According to PET-MAD-S 1.6 (machine-learned potential), rhombohedral Nb1 V4 (space group R-3m, #166) has a volume of 14.5 Å³ per atom.

At the LDA level, rutile IrO2 (+1% [110] uniaxial strain) shows a density of states within about 0.2 eV of the Fermi level of 0.474 states/eV per atom, an energy relative to the unstrained cell of 1.467 meV/atom and a uniaxial stress, positive in tension of 4.774 GPa.